Computed values

Crystal  Symmetry  Theory  Result
Ba3Pt2Ag3  Cmcm  DFT (r2SCAN)  ε″ (interband, 0.5 eV) 28; ε″ (interband, 0.75 eV) 37; ε″ (interband, 1 eV) 20; ε″ (interband, 1.25 eV) 18; ε″ (interband, 1.5 eV) 18; ε″ (interband, 2 eV) 10
YPt2O4  I41/a  DFT (r2SCAN)  ε″ (interband, 0.5 eV) 6.9; ε″ (interband, 0.75 eV) 3.0; ε″ (interband, 1 eV) 1.7; ε″ (interband, 1.25 eV) 1.9; ε″ (interband, 1.5 eV) 2.0; ε″ (interband, 2 eV) 1.6
NbMo5  Cmmm, orthorhombic  DFT (r2SCAN)  ε″ (interband, 3 eV) 22; ε″ (interband, 5 eV) 20
YMg2Zn  F-43m, cubic  DFT (r2SCAN)  ε″ (interband, 0.5 eV) 3.9; ε″ (interband, 0.75 eV) 9.9; ε″ (interband, 1 eV) 19; ε″ (interband, 1.25 eV) 30; ε″ (interband, 1.5 eV) 22; ε″ (interband, 2 eV) 19